Ag1 In3 P2 Se2 [P-4m2], Sr-for-Ag substitution by hybrid DFT (HSE06) => transition level ε(+/0) measured from the VBM 0.93 eV, transition level ε(+/0) measured down from the CBM 0.01 eV
monoclinic zirconium(IV) oxide [P21/c], complex of a Mg-for-Zr substitution and a Sc-for-Zr substitution by hybrid DFT (HSE06) (remark: the host may rearrange around Mg_Zr–Sc_Zr(0)) => spin magnetic moment in the 0 charge state 1 Bohr magnetons
dicalcium stannide (Ca2Sn) [Pnma], H at an interstitial site, at the chemical potential limit most favorable to the defect by r2SCAN with HSE06 band edges => defect formation energy of the +1 charge state for EF at the valence band edge 1.24 eV, defect formation energy of the 0 charge state for EF at the valence band edge 0.77 eV, defect formation energy of the -1 charge state for EF at the valence band edge 0.78 eV
Al1 In1 P2 [I-42d], vanadium-for-In substitution by r2SCAN with HSE06 band edges => full width at half maximum of the emission band at 300 K for hole capture at charge -1 0.24 eV
rubidium zirconium phosphate (RbZr2(PO4)3) [R-3c], C-for-O substitution, on the 36f position with (x, y, z) = (0.05, 0.21, 0.2) by r2SCAN with HSE06 band edges (remark: further charges may be stable) => transition level ε(-/2-) measured from the VBM 4.72 eV, transition level ε(-/2-) measured down from the CBM 1.60 eV
B82-Zr2Al [P63/mmc], (11-20) surface, ending in Zr2Al over Zr2Al by DFT (r2SCAN) => perpendicular relaxation of the outermost aluminum atoms away from the slab's central plane -0.01 angstrom
Lu3ScO6 [R-3], O vacancy, site 18f at 0.03 0.21 0.4 by DD-RSH-CAM => transition level ε(-/2-) measured from the VBM 7.17 eV, transition level ε(-/2-) measured down from the CBM 0.15 eV
O6 Rh1 Sb1 Sr2(001) surface [P21/c], Sr2O2 termination above 2 O, from the bulk band edges by hybrid DFT (HSE06) => EA 1.75 eV
Ir1 La2 Ni1 O6 [P21/c] by r2SCAN+U => net magnetic moment μ 0.10 Bohr magnetons per atom
Fe2 Si2 Tm1(101) surface [I4/mmm], Tm termination above Fe by DFT (r2SCAN) => electron work function 2.67 eV
Ga4 Hf1 V2(110) surface [I4/mmm], Ga termination above 2 V and, on the other side, HfGa2 termination above Ga by DFT (r2SCAN) => γ_avg 1.83 J m-2, mean tensile surface stress τ (in-plane average) 2.4 N/m
2H-barium manganese trioxide(10-10) surface [P63/mmc], Ba termination above O, from the bulk band edges by hybrid DFT (HSE06) => ionization energy 5.26 eV